Simulation summary

Co<sub>2</sub>Y<sub>2</sub>Si (No. 15); r2SCAN; Co–Co nearest-neighbor distance: 2.34 Å; minimum Co–Si interatomic distance: 2.44 Å; minimum Y–Co interatomic distance: 2.83 Å
CaHPO<sub>3</sub>·H<sub>2</sub>O (No. 14); r2SCAN+rVV10 shifted to the HSE06 gap; refractive index n (λ → ∞): 1.60; high-frequency relative permittivity: 2.55; refractive index n (λ = 589 nm): 1.61; long-wavelength Δn: 0.031; birefringence Δn at 589 nm: 0.031; constringence: 73
FeMgNd<sub>2</sub>O<sub>6</sub> (No. 14); r2SCAN+U; effective mass m<sub>n</sub>* for electrons 15° away from the c axis: 8.1 m_0; conduction-band effective mass along b: 9.6 m_0; electron eff. mass (15° off the (100) normal): 14 m_0
C<sub>6</sub>H<sub>14</sub>ClNO<sub>5</sub> (No. 4); r2SCAN+rVV10 shifted to the HSE06 gap; direct absorption onset at α = 1 μm⁻¹: 7.44 eV; theoretical onset–gap separation (E<sub>onset</sub> − E<sub>gap</sub>): 0.04 eV; direct absorption onset at α = 10 μm⁻¹: 7.94 eV; direct absorption coefficient at 589 nm: 0.00 per μm; η<sub>max</sub> of an ideal 0.5 μm thick solar cell (direct transitions only): 0.0 %
V<sub>3</sub>SeBr<sub>7</sub> (No. 8); r2SCAN+U+rVV10; μ_0M_s: 0.24 T
SrZnSi (P-6m2); r2SCAN; atomic volume: 23.9 Å³ per atom
Ga<sub>4</sub>Ir<sub>5</sub>Mo (No. 123); r2SCAN; unscreened intraband plasma energy: 5.32 eV; smallest principal Drude plasma energy ħω_p: 5.02 eV; first (lowest) plasmon energy: 22.58 eV; LSPR quality factor −ε′/ε″ (λ = 633 nm): 0.05; solar energy absorption of an opaque layer: 40 %; light transmittance τ<sub>v</sub> of a 10 nm layer: 26 %
MoTl<sub>4</sub>F<sub>7</sub> (No. 12); r2SCAN+U shifted to the HSE06 gap; refractive index n (λ → ∞): 1.91; high-frequency relative permittivity: 3.66; refractive index n (λ = 589 nm): 1.99; long-wavelength Δn: 0.086; birefringence Δn at 589 nm: 0.115; constringence: 15
TiIrAl (P63/mmc); r2SCAN; μ_0M_s: 0.11 T; spin polarization at the Fermi level: 15 %
ZnPd<sub>3</sub>Y<sub>3</sub> (No. 63); r2SCAN; worst-axis ρ<sub>0λ</sub>: 41.4 ×10⁻¹⁶ Ω m²
UAcYO<sub>6</sub> (No. 163); r2SCAN; formation energy from the elements: -3.62 eV atom⁻¹
Al<sub>4</sub>Cu<sub>2</sub>La<sub>3</sub> (No. 12); r2SCAN; formation energy from the elements: -0.37 eV atom⁻¹